Calculations on K<sub>2</sub>TiF<sub>6</sub> (P6<sub>3</sub>mc) with r²SCAN yield a C11 of 48.7 GPa, a C12 of 18.2 GPa, a C13 of 17.9 GPa, a C33 of 42.6 GPa and a C44 of 14.0 GPa.

With r²SCAN+rVV10, we obtain for LiAgHgBr<sub>4</sub> (Imma) an average electron effective mass of 0.27 m_e.

Calculations on Cs<sub>2</sub>BeH<sub>4</sub> (Pnma) with r²SCAN yield a m<sub>e</sub>*[010] of 1.1 m_e, an effective electron mass in the a direction of 1.2 m_e and a conduction-band effective mass along c of 1.5 m_e.

Calculations on YTeF (P4/nmm) with HSE06 yield a calculated lowest direct bandgap of 1.70 eV, a calculated fundamental gap including spin–orbit effects of 1.41 eV and a calculated smallest same-k valence-to-conduction gap with SOC of 1.41 eV.